When the band of the scissor of CH2 bonded to C and N (mixed with the antisymmetric deformation of CH3 bonded to C; one mode per cell) at the reacting site after the step O-H* + SiMe3(NEt2) → O-SiMe2(NEt2)* + CH4 on amorphous SiO2 with 4.1 OH per nm² (1.5 nm² cell) is calculated with r2SCAN+rVV10 (remark: such values missed their lab check in r2SCAN+rVV10; one small patch, and a learned potential made the glass; the product may have lower forms), the harmonic frequency is 1481 cm⁻¹ and the harmonic wavenumber ν̃ of the deuterated analogue (D instead of H) is 1070 cm⁻¹.